First-principles data

MoPd6In in P4/mmm, No. 123, Sn-on-In substitution (Sn_In), site fraction 1/4; r²SCAN; lattice constant a: 3.946 Å; unit cell dimension c: 7.936 Å; average nearest-neighbor distance at the 12-coordinate dopant site: 2.832 Å; relative change in volume per atom: 0.095 %
ScFe6Ge4 in R-3m, No. 166, (0001) surface, 13.1 Å thick layer; GGA-PBEsol (remark: not the ground state); electronic DOS in a window of about ±0.2 eV centered on the Fermi energy: 0.951 states/eV per atom; spin polarization ratio near the Fermi energy: -26.10 %; maximum local spin moment: 2.057 μB
BaLa4 in I4/mmm, No. 139, (101) surface, 7.3 Å thick layer; GGA-PBEsol; electronic DOS in a window of about ±0.2 eV centered on the Fermi energy: 1.725 states/eV per atom
TaNb2C3 in P4/nmm, No. 129, (100) surface, 6.3 Å thick layer; GGA-PBEsol; electronic DOS in a window of about ±0.2 eV centered on the Fermi energy: 0.446 states/eV per atom
Sr3Bi2 in R-3c, No. 167, (10-11) surface, 10.4 Å thick layer; HSE; ionization potential (IP): 3.7 eV
Mg2CdTe3 in Cc, No. 9, (010) surface, 13.7 Å thick layer; HISS; conduction band minimum below the vacuum level: 3.3 eV
Mg3PdIn, (001) film, about 9 Å thick (on the ordered crystal's own axes), with Tl for the outermost In; TM (remark: doubtful); electronic DOS in a window of about ±0.2 eV centered on the Fermi energy: 0.556 states/eV per atom
LiYbS2 in R-3m, No. 166, Cl-on-S substitution (Cl_S), site fraction 1/14; GGA-PBEsol; substitutional energy: -1.6 eV